[EAM (force field)] Pt2NiCu3 (C2/m): compression modulus = 176 GPa
[HSE06] Ba2Sr4Bi3O2 (I4/mmm), (101) surface, 9.9 Å film: calculated bandgap = 0.0 eV
[r²SCAN] Ag12In3Sn (Fmmm), neutral Ag-on-In antisite (site 1 of 2), 32-site supercell, all Δμ = 0 relative to the elemental phases: E_form = 0.1 eV
[PBEsol] NbRhNi (Amm2), (010) surface plane, 3.6 Å thick: work function = 4.3 eV
[r²SCAN] MnRh4NiGa2 (P4/mmm): mean density of states in a window of roughly ±0.4 eV centred on E_F = 0.458 states/eV per atom, spin polarization near the Fermi level = -30.24 %, highest spin magnetic moment among all atomic sites = 3.945 μB
[MS0] Zr2PtGe (P2_1/m), (010) surface plane, 7.8 Å thick (remark: doubtful: it includes the strain energy of another functional's geometry): γ_surf = 1.9 J/m2
[HSE06] ordered ZnS0.5Se0.25Te0.25 (I-4), Sb incorporated on the Se sublattice, substituted fraction x = 1/5: calculated largest gap near E_F = 1.295 eV, calculated HOMO-LUMO energy gap ΔE_HL = 0.820 eV, total magnetic moment per cell = 1 μB, highest spin magnetic moment among all atomic sites = 0.272 μB
[LDA] MoNi8 (I4/mmm), neutral H at an interstitial site, 27 atoms/cell: mean density of states in a window of roughly ±0.4 eV centred on E_F = 1.186 states/eV per atom
[HSE06] RbFeO6I (P312), neutral interstitial O, 27 atoms/cell (remark: doubtful): calculated largest gap near E_F = 2.452 eV, calculated HOMO-LUMO energy gap ΔE_HL = 2.452 eV, total magnetic moment per cell = 4 μB, highest spin magnetic moment among all atomic sites = 1.960 μB
[HSE06] ordered Ge0.3Si0.7 (I-4m2), C incorporated on the Ge sublattice (next to 4 Ge), substituted fraction x = 1/9: calculated largest gap near E_F = 1.065 eV, calculated HOMO-LUMO energy gap ΔE_HL = 1.065 eV; vs measured: Ge0.3Si0.7 (alloy, amorphous): optical gap = 1.5 eV (film, hydrogenated amorphous alloy)
[PBEsol] Sr3SnGe2F18 (R32): m_e* = 0.71 m_0
[r2SCAN+D3(BJ)] YBiO4 (C2/c), (010) surface plane, 5.5 Å thick: γ_surf = 1.6 J/m2
[PBEsol] Y6AlTe2 (P-62m), neutral Te-on-Y antisite (11-fold site), 27 atoms/cell: mean density of states in a window of roughly ±0.4 eV centred on E_F = 0.991 states/eV per atom
[r²SCAN] MgNiO2 (P-6m2): magnetization M = 0.5 μB/atom
[r²SCAN] La3CuAl3Si2 (P31m), Ga incorporated on the Si sublattice, substituted fraction x = 1/6: length of lattice vector a = 7.249 Å, unit cell dimension c = 4.406 Å, ⟨d⟩ from the doped site to its 9 NNs = 3.050 Å, lattice volume change on a per-atom basis = 0.640 %
[HSE06] Au4In (I4/m), (100) surface, 9.9 Å film: work function = 4.6 eV
[SCAN+rVV10] ordered In0.125Al0.875N (Pm), P incorporated on the N sublattice (site 2 of 8), substituted fraction x = 1/16 (remark: doubtful: it includes the strain energy of another functional's geometry): substitution energy = 3.5 eV
[r²SCAN] rubidium rhodizonate (C2/m), neutral Rb vacancy, 28 atoms/cell: total magnetic moment per cell = 1 μB, highest spin magnetic moment among all atomic sites = 0.107 μB
[HSE06] RhCo2Ni (P4mm), (110) surface plane, 5.4 Å thick (remark: doubtful: it includes the strain energy of another functional's geometry): γ_surf = 1.5 J/m2
[LDA] Pd2Ni2AgIn5 (P3m1): mean density of states in a window of roughly ±0.4 eV centred on E_F = 0.436 states/eV per atom
[r²SCAN] CrIr2Pd (R-3m), (11-20) surface plane, 5.4 Å thick: mean density of states in a window of roughly ±0.2 eV centred on E_F = 1.038 states/eV per atom
[r²SCAN] YTiGe (I4/mmm), neutral Ti-on-Y antisite, 30-atom cell: mean density of states in a window of roughly ±0.4 eV centred on E_F = 0.520 states/eV per atom, spin polarization near the Fermi level = 19.45 %, total magnetic moment per cell = 18.84 μB, highest spin magnetic moment among all atomic sites = 1.226 μB
[r²SCAN] PtCuAl (P-3m1): mean density of states in a window of roughly ±0.2 eV centred on E_F = 0.293 states/eV per atom
[MACE-MPA-0 (machine-learned potential)] lithium oxide (P4_2/mnm), (110) surface plane, 12.1 Å thick: γ_surf = 0.6 J/m2